DFT results

wurtzite AlN (P63mc), Ca on Al's site next to Ti on Al's site, charge +1, spin 1/2, about C1 symmetry, nucleus: N with 3 Al at 1.90 to 1.94 Å and 1 Ca at 2.21 Å, with the most spin by DD-PBE0 on HSE06 geometries => isotropic hyperfine parameter A_iso of ¹⁴N 23.4 MHz, ¹⁴N dipolar HFCC A_dip (A∥ = A_iso + 2A_dip) 35.6 MHz, ¹⁴N NQCC 5.04 MHz, atomic spin population (Voronoi partitioning) 0.747 electrons
wurtzite GaN (P63mc), Cd on Ga's site next to Cd on Ga's site, charge +1, spin 3/2, about C1 symmetry, nucleus: N with 3 Ga at 1.94 to 1.96 Å and 1 Cd at 2.23 Å, 3.6 Å from the atom with the most spin by HSE06 => isotropic hyperfine parameter A_iso of ¹⁴N 6.03 MHz, ¹⁴N dipolar HFCC A_dip (A∥ = A_iso + 2A_dip) 8.32 MHz, ¹⁴N NQCC 3.59 MHz, EFG asymmetry (V_xx − V_yy)/V_zz 0.03, atomic spin population (Voronoi partitioning) 0.522 electrons, l = 0 projected spin population in the atom's PAW sphere 0.013 electrons